Calculated properties

| Formula | Symmetry | Functional | Remark | Result |
|---|---|---|---|---|
| LaYAl2O6 | I-42m | GGA-PBEsol | - | volume per atom 10 Å³/atom |
| In2ClBr | R-3m | GGA-PBE | doubtful | CBM effective mass 0.25 mₑ |